Simulation summary

DFT (PBEsol) run on Sr2TiNbO6 (P4/mmm) finished: density of electronic states g(E) within roughly 0.4 eV on either side of the Fermi level = 0.201 states/eV per atom
DFT (r2SCAN) run on Ti2SiGe (P2/m), Si_Ge⁰ center, 24-atom supercell finished: density of electronic states g(E) within roughly 0.4 eV on either side of the Fermi level = 0.565 states/eV per atom
PBE+D3(BJ) run on Ta2W2Se7Te (P3m1), S substituting for Se (site 5 of 7), 1 in 21 finished: density of electronic states g(E) within roughly 0.4 eV on either side of the Fermi level = 0.372 states/eV per atom
rVV10 run on NbWSSe3 (P3m1), neutral S interstitial, 24-atom cell finished: density of electronic states g(E) within roughly 0.4 eV on either side of the Fermi level = 0.297 states/eV per atom
r²SCAN+D3(BJ) run on 1T-TiSe2 (P-3m1), La substituting for Ti, 1 in 9 finished: density of electronic states g(E) within roughly 0.4 eV on either side of the Fermi level = 0.242 states/eV per atom
DFT (r2SCAN) run on TaNbWP3 (P3m1), substitutional vanadium impurity at the Ta site, site fraction 1/4 finished: density of electronic states g(E) within roughly 0.4 eV on either side of the Fermi level = 0.346 states/eV per atom
PBE+SOC run on C15 TaCr2, Ti_Ta center, 25% Ti substitution finished: density of electronic states g(E) within roughly 0.4 eV on either side of the Fermi level = 0.846 states/eV per atom
SCAN run on AlB2-type HfB2, O_i⁰ center, 24-atom supercell finished: density of electronic states g(E) within roughly 0.4 eV on either side of the Fermi level = 0.131 states/eV per atom
TPSS run on B19 MgCd, Hg_Cd center, site fraction 1/16 (remark: doubtful) finished: density of electronic states g(E) within roughly 0.4 eV on either side of the Fermi level = 0.287 states/eV per atom
PW91 run on TaNbC2 (P-3m1) finished: density of electronic states g(E) within roughly 0.4 eV on either side of the Fermi level = 0.222 states/eV per atom
DFT (PBEsol) run on CaCu5-type LaCu5 (P6/mmm), neutral Cu vacancy (6-fold site), 36-atom cell finished: density of electronic states g(E) within roughly 0.4 eV on either side of the Fermi level = 0.624 states/eV per atom
revPBE run on VMoCo4 (C2/m) finished: density of electronic states g(E) within roughly 0.4 eV on either side of the Fermi level = 1.319 states/eV per atom, spin polarisation near the Fermi level = -40.07 %, highest spin magnetic moment among all atomic sites = 1.064 μ_B
RPBE run on Ti3Co (Pm-3m) finished: density of electronic states g(E) within roughly 0.4 eV on either side of the Fermi level = 1.747 states/eV per atom, ω_max(Γ) of the simulation cell = 298.3 cm^-1
DFT (r2SCAN) run on SrCuSb (P63/mmc), Sc substituting for Sr, 25% Sc finished: density of electronic states g(E) within roughly 0.4 eV on either side of the Fermi level = 0.305 states/eV per atom
DFT (PBE) run on SnGeSb2 (P-3m1) finished: density of electronic states g(E) within roughly 0.4 eV on either side of the Fermi level = 0.488 states/eV per atom
DFT (r2SCAN) run on MoAl2 (P4/mmm), Vac_Mo⁰ center, 36-atom supercell finished: density of electronic states g(E) within roughly 0.4 eV on either side of the Fermi level = 0.443 states/eV per atom
DFT (PBE) run on InCu3O2 (R-3m), Pb_In center, site fraction 1/4 (remark: doubtful) finished: density of electronic states g(E) within roughly 0.4 eV on either side of the Fermi level = 0.182 states/eV per atom
BLYP run on V4Co2Ni2SiGe3 (Fmm2) (remark: doubtful) finished: density of electronic states g(E) within roughly 0.4 eV on either side of the Fermi level = 0.695 states/eV per atom, spin polarisation near the Fermi level = 64.67 %
DFT (PBE) run on alpha-Bi2Pd, Sn_Bi center (3-fold site), 6.25% Sn substitution finished: density of electronic states g(E) within roughly 0.4 eV on either side of the Fermi level = 0.449 states/eV per atom
r²SCAN+SOC run on TiNbCN (P-1) finished: density of electronic states g(E) within roughly 0.4 eV on either side of the Fermi level = 0.339 states/eV per atom
DFT (PBE) run on Hf5Si3 (P63/mcm), Vac_Si⁰ center, 32-atom supercell finished: density of electronic states g(E) within roughly 0.4 eV on either side of the Fermi level = 0.605 states/eV per atom
DFT (r2SCAN) run on Cs2TiPS (P2/m), Se_P center, site fraction 1/5 finished: density of electronic states g(E) within roughly 0.4 eV on either side of the Fermi level = 0.564 states/eV per atom, spin polarisation near the Fermi level = 38.76 %, total spin moment per cell = 7.594 μ_B, highest spin magnetic moment among all atomic sites = 1.105 μ_B
DFT (r2SCAN) run on Ag2Sb2TeSe3 (I4/mmm) finished: density of electronic states g(E) within roughly 0.4 eV on either side of the Fermi level = 0.374 states/eV per atom
DFT (PBEsol) run on Si7C (R3) (remark: doubtful) finished: density of electronic states g(E) within roughly 0.4 eV on either side of the Fermi level = 0.144 states/eV per atom
DFT (PBE) run on VWMoSi6 (Fmm2), neutral Si vacancy (next to 1 Mo, 5 Si, 3 V and 1 W), 27-atom cell (remark: doubtful: the average over energy may be far from the value at the Fermi level itself, and can even change the other way) finished: density of electronic states g(E) within roughly 0.4 eV on either side of the Fermi level = 0.463 states/eV per atom
PW91 run on Ta2N (P-3m1) finished: density of electronic states g(E) within roughly 0.4 eV on either side of the Fermi level = 0.400 states/eV per atom
PBEsol+U run on layered perovskite Sr2MoO4 (I4/mmm) finished: density of electronic states g(E) within roughly 0.4 eV on either side of the Fermi level = 0.358 states/eV per atom
PBE+D2 run on spinel LiTi2O4 (Fd-3m) finished: density of electronic states g(E) within roughly 0.4 eV on either side of the Fermi level = 0.350 states/eV per atom
DFT (r2SCAN) run on Hf2CO (R-3m) finished: density of electronic states g(E) within roughly 0.4 eV on either side of the Fermi level = 0.257 states/eV per atom
DFT (LDA) run on Li2NbOsO6 (R3) (remark: doubtful) finished: density of electronic states g(E) within roughly 0.4 eV on either side of the Fermi level = 0.513 states/eV per atom
DFT (PBEsol) run on PdZnAl6 (Pmmm), Au_Pd center, 25% Au substitution finished: density of electronic states g(E) within roughly 0.4 eV on either side of the Fermi level = 0.339 states/eV per atom
WC run on NbVN2 (P-6m2), Ta_Nb center, 25% Ta substitution finished: density of electronic states g(E) within roughly 0.4 eV on either side of the Fermi level = 0.210 states/eV per atom